## TiAl2 [Fm-3m, cubic], (111) surface plane, film thickness 17.8 Å
EAM (force field) results
surface energy: 0.78 J/m2

## hexagonal GeSb2Te4 [R-3m], (10-11) surface, 3.7 Å film
r2SCAN results
remark: doubtful: it includes the strain energy of another functional's geometry
surface energy: 0.34 J/m2

## ordered Mg0.2Zn0.8O [C2/m, monoclinic], (100) surface plane, film thickness 4.3 Å
r²SCAN+D4 results
surface energy: 2.39 J/m2

## orthorhombic MgGeN2, (100) surface plane, film thickness 5.5 Å
WC results
remark: doubtful: it includes the strain energy of another functional's geometry
surface energy: 1.80 J/m2

## Zr2Si [I4/mcm, tetragonal], (101) surface plane, film thickness 6.2 Å
AM05 results
remark: doubtful: it includes the strain energy of another functional's geometry
surface energy: 2.27 J/m2

## ReMo2 [Fmmm, orthorhombic], (100) surface plane, film thickness 7.8 Å
r2SCAN results
remark: doubtful: it includes the strain energy of another functional's geometry
surface energy: 3.42 J/m2

## NbTaAsP [Imm2, orthorhombic], (100) surface plane, film thickness 10.1 Å
PET-OMAD-S (machine-learned potential) results
surface energy: 2.52 J/m2

## GdRbSe2 [R-3m, rhombohedral], (11-20) surface plane, film thickness 4.2 Å
MACE-MPA-0 (machine-learned potential) results
surface energy: 0.44 J/m2

## bcc In, (111) surface plane, film thickness 18.7 Å
PBEsol results
remark: doubtful: it includes the strain energy of another functional's geometry
surface energy: 0.38 J/m2
experiment: In (phase not stated): mean surface energy = 0.674 J/m² (high temperature, printed temperature unit doubtful)

## FeB-type HfSi, (010) surface plane, film thickness 3.8 Å
PBE results
surface energy: 1.91 J/m2

## ZnSiN2 [R3m], (11-20) surface, 6.1 Å film
PBEsol results
surface energy: 1.27 J/m2

## rock-salt NaCl [Fm-3m, cubic], (001) surface plane, film thickness 11.2 Å
r2SCAN results
surface energy: 0.20 J/m2
experiment: surface energy = 0.3 J/m² ((001) face, extrapolated to 0 K, cleavage or contact angle)

## CuLaOSe [P4/nmm, tetragonal], (100) surface plane, film thickness 4.0 Å
RPBE results
remark: doubtful: it includes the strain energy of another functional's geometry
surface energy: 0.59 J/m2

## CoFeB2 [Pmn21, orthorhombic], (100) surface plane, film thickness 4.5 Å
PBE results
surface energy: 3.01 J/m2

## GaIn2PAs2 [Imm2, orthorhombic], (100) surface plane, film thickness 4.2 Å
PW91 results
remark: doubtful: it includes the strain energy of another functional's geometry
surface energy: 0.41 J/m2

## ordered Ga0.4Al0.6 [C2/m, monoclinic], (010) surface plane, film thickness 7.4 Å
PBE results
surface energy: 0.71 J/m2

## orthorhombic NaO4Cl [Cmcm], (001) surface, 3.6 Å film
PW91 results
remark: doubtful: it includes the strain energy of another functional's geometry
surface energy: 0.17 J/m2

## ordered Ga0.4Al0.6Sb [C2, monoclinic], (100) surface plane, film thickness 4.9 Å
r²SCAN+rVV10 results
remark: doubtful: it includes the strain energy of another functional's geometry
surface energy: 1.04 J/m2

## Ni2SrGe2 [I4/mmm, tetragonal], (101) surface plane, film thickness 11.5 Å
r2SCAN results
remark: doubtful: it includes the strain energy of another functional's geometry
surface energy: 1.08 J/m2

## TaZrN2 [C2/m, monoclinic], (010) surface plane, film thickness 6.1 Å
PET-MAD-S 1.6 (machine-learned potential) results
surface energy: 2.54 J/m2

## ScCdInO4 [R3m], (11-20) surface, 5.1 Å film
PBE results
remark: doubtful: it includes the strain energy of another functional's geometry
surface energy: 1.10 J/m2

## ordered Zr0.5Ti0.5Si [P21/m, monoclinic], (010) surface plane, film thickness 5.5 Å
PET-MAD-S 1.6 (machine-learned potential) results
surface energy: 1.97 J/m2

## fluorite-type SrF2, (111) surface plane, film thickness 16.6 Å
PET-MAD-S 1.6 (machine-learned potential) results
surface energy: 0.45 J/m2
experiment: surface energy = 0.43 J/m² (single crystal, (111) face, cleavage)

## AlBN2 [Pmc21, orthorhombic], (010) surface plane, film thickness 10.1 Å
PBEsol results
remark: doubtful: it includes the strain energy of another functional's geometry
surface energy: 2.92 J/m2

## ordered Mg0.5Cd0.5S [P3m1, trigonal], (11-20) surface plane, film thickness 4.0 Å
r²SCAN+D4 results
surface energy: 0.55 J/m2

## 4H-Ag [P63/mmc], (0001) surface, 11.7 Å film
PBEsol results
surface energy: 1.01 J/m2
experiment: Ag (Fm-3m): mean surface energy = 1.13 J/m²

## NbTi2Zr2N5 [C2/m, monoclinic], (100) surface plane, film thickness 9.1 Å
PET-MAD-S 1.6 (machine-learned potential) results
surface energy: 2.79 J/m2

## NbTa5N6 [P-62m, hexagonal], (10-10) surface plane, film thickness 13.5 Å
PBE results
remark: doubtful: it includes the strain energy of another functional's geometry
surface energy: 3.25 J/m2

## Hg2SSe [P3m1], (11-20) surface, 8.5 Å film
RPBE results
remark: doubtful: it includes the strain energy of another functional's geometry
surface energy: 0.06 J/m2

## Zr2HfCN2 [Imm2, orthorhombic], (010) surface plane, film thickness 4.6 Å
PBE results
surface energy: 1.59 J/m2

## ordered Hf0.5Ti0.5O2 [P21, monoclinic], (001) surface plane, film thickness 5.1 Å
LDA+U results
remark: doubtful: it includes the strain energy of another functional's geometry
surface energy: 2.90 J/m2

## Sn3PbO8 [Cmmm, orthorhombic], (010) surface plane, film thickness 3.5 Å
PBE results
surface energy: 1.15 J/m2